When LiHfIrSn [F-43m] is calculated with r2SCAN meta-GGA, the ρ is 12.43 g cm⁻³ and the cohesive energy Ec is 5.39 eV per atom. We ran r2SCAN+rVV10 on half-Heusler LiZnN and found that its ρ is 5.03 g cm⁻³, its E_hull (compound itself excluded from the hull) is -100 meV per atom and its cohesive energy Ec is 3.12 eV per atom. Experimentally, it has a density of 4.61 g/cm³ (antifluorite type). When Cs2AuAs [Cmcm] is calculated with r2SCAN meta-GGA, the ρ is 6.04 g cm⁻³, the E_hull (compound itself excluded from the hull) is -126 meV per atom and the cohesive energy Ec is 2.53 eV per atom. We ran r2SCAN meta-GGA on LaTi2O4 [Cmcm] and found that its ρ is 6.06 g cm⁻³, its E_hull (compound itself excluded from the hull) is 138 meV per atom and its cohesive energy Ec is 6.70 eV per atom. We ran r2SCAN+rVV10 on BiCuHgOSe2 [P21/m] and found that its ρ is 8.92 g cm⁻³, its E_hull (compound itself excluded from the hull) is 126 meV per atom and its cohesive energy Ec is 3.08 eV per atom. When CeZrAs4 [Pmc21] is calculated with r2SCAN meta-GGA, the ρ is 6.98 g cm⁻³, the E_hull (compound itself excluded from the hull) is 58 meV per atom, the cohesive energy Ec is 4.53 eV per atom and the DOS(EF) is 0.23 per eV per atom. We ran GGA-PBE on Cs2CuAlCl6 [C2] and found that its ρ is 2.26 g cm⁻³ and its cohesive energy Ec is 3.32 eV per atom. We ran GGA-PBE on Ca2CoReO6 [P2_1/c] and found that its ρ is 6.02 g cm⁻³, its E_hull (compound itself excluded from the hull) is 54 meV per atom and its cohesive energy Ec is 5.62 eV per atom.